Computed values

Task: estimate the DFT (PBEsol) result for In2CaGe in Fm-3m (remark: without LO-TO splitting).
Answer: highest phonon wavenumber at q = 0 (without LO–TO splitting) 168 1/cm

Task: estimate the PET-OMAD-S (machine-learned potential) result for BeMg3S2Se2 in R3m (-2.25% biaxial strain in the (10-10) plane).
Answer: volume per atom 21.6 Å³ per atom

Task: estimate the DFT (r2SCAN) result for a sheet of Sn2TiSe6 (in-plane εxx = εyy = +1%).
Answer: electron affinity χ 5.77 eV

Q: What does TASK give for silver aluminum sulfide (AgAlS2) in R3m?
A: The reciprocal of the direction-averaged inverse hole effective mass is 0.681 m₀ and the median optical transition energy is 7.484 eV.